* LaCu2Sb2 (lanthanum copper antimonide) in Cmcm, (021) surface plane: r2SCAN+rVV10 work function 4.34 eV
* Zn3Al2 intermetallic in R-3m, (01-15) surface plane: r2SCAN work function 4.11 eV
* Ti3NbAl2 in P-3m1, (10-13) surface: r2SCAN+rVV10 work function 4.10 eV
* CrB-type YGe, (010) surface plane: r2SCAN+rVV10 work function 2.61 eV
* Na13Cd2 intermetallic in P-1, (221) surface plane: r2SCAN+rVV10 work function 2.95 eV
* Zr2NbC (zirconium niobium carbide) in C2/m, (100) surface plane: r2SCAN work function 3.49 eV
* Fe5Co4Ge (iron cobalt germanide) in R-3m, (0001) surface plane: r2SCAN work function 4.73 eV
* La2InN (lanthanum indium nitride) in Cmcm, (001) surface plane: PBEsol work function 2.72 eV